Calculations on HfSi<sub>2</sub>Zr<sub>2</sub> (space group P4/mbm) with r2SCAN yield a shear modulus of elasticity of 100 GPa and a Young's modulus (Y) of 243 GPa. With r²SCAN+rVV10, we obtain for PtSr<sub>2</sub>Zn (space group P6<sub>3</sub>/mmc) a shear modulus of elasticity of 11 GPa and a Young's modulus (Y) of 28 GPa. Calculations on Al<sub>3</sub>Co<sub>2</sub>Ru (space group P-3m1) with r2SCAN yield a shear modulus of elasticity of 134 GPa and a Young's modulus (Y) of 331 GPa. With r2SCAN, we obtain for Ba<sub>8</sub>BiCa<sub>7</sub>GdMo<sub>7</sub>O<sub>48</sub>Sr<sub>8</sub> (space group P1) a shear modulus of elasticity of 58 GPa and a Young's modulus (Y) of 150 GPa. Calculations on CsGa<sub>8</sub>Pt<sub>5</sub> (space group P4/mbm) with r2SCAN yield a shear modulus of elasticity of 14 GPa and a Young's modulus (Y) of 40 GPa. Calculations on Al<sub>3</sub>Mo<sub>23</sub>Rh<sub>4</sub> (space group P4/mmm) with r2SCAN yield a shear modulus of elasticity of 110 GPa and a Young's modulus (Y) of 289 GPa. Calculations on Cu4Te2SCl (space group I-42m) with r2SCAN yield a shear modulus of elasticity of 17 GPa and a Young's modulus (Y) of 48 GPa. With r2SCAN, we obtain for O<sub>6</sub>Pb<sub>3</sub>U (space group C2/c) a shear modulus of elasticity of 22 GPa and a Young's modulus (Y) of 56 GPa. With r²SCAN+rVV10, we obtain for Ga3Se2S (space group Cmcm) a shear modulus of elasticity of 20 GPa and a Young's modulus (Y) of 51 GPa. Calculations on C<sub>2</sub>Sc<sub>3</sub>Ti (space group P-4m2) with r2SCAN yield a shear modulus of elasticity of 62 GPa and a Young's modulus (Y) of 154 GPa. Calculations on AlFe<sub>2</sub>Ir<sub>4</sub>Mg (space group P4/mmm) with r2SCAN yield a shear modulus of elasticity of 122 GPa and a Young's modulus (Y) of 312 GPa. With r2SCAN, we obtain for CsGdNi4Si4 (space group P4/mmm) a shear modulus of elasticity of 30 GPa and a Young's modulus (Y) of 76 GPa.